Simulation summary

r2SCAN+rVV10 predicts that the (120) facet of ordered ZnTe₀.₈Se₀.₂ [I4̄, tetragonal] has an E_surf of 0.5 J/m^2. r2SCAN+rVV10 predicts that the (110) facet of Ti₂Sn₃O₁₀ [Cmm2, orthorhombic] has an E_surf of 1.5 J/m^2. r2SCAN+rVV10 predicts that the (0001) surface of Rb3Bi2I6Cl3 [P-3m1] has an E_surf of 0.1 J/m^2. DFT (r2SCAN) gives the (021) facet of Ti₃WMo₂B₄ [Amm2, orthorhombic] an E_surf of 3.4 J/m^2. DFT (PBEsol) gives the (111) facet of HfVGe [P4/nmm, tetragonal] an E_surf of 2.3 J/m^2. DFT (r2SCAN) predicts that the (201) surface of YNiGa [Pnma] (no spin) has an E_surf of 1.4 J/m^2. DFT (r2SCAN) gives the (010) facet of Mg₂HgSe₃ [Cmc2₁, orthorhombic] an E_surf of 0.4 J/m^2. DFT (r2SCAN) predicts that the (100) facet of Y₂Pt₃In₅ [Cmc2₁, orthorhombic] has an E_surf of 1.2 J/m^2. DFT (r2SCAN) gives the (211) facet of ordered Hf₀.₅Zr₀.₅Zn [Fm3̄m, cubic] an E_surf of 2.0 J/m^2. DFT (r2SCAN) predicts that the (11̄1) facet of PbMg₇Sb₈F₄₀ [P1, triclinic] has an E_surf of 0.4 J/m^2. r2SCAN+rVV10 gives the (101) facet of La₄CoCu₃ [Pm, monoclinic] an E_surf of 1.0 J/m^2. DFT (r2SCAN) gives the (023) facet of Zr₃BN [Cmcm, orthorhombic] an E_surf of 1.9 J/m^2.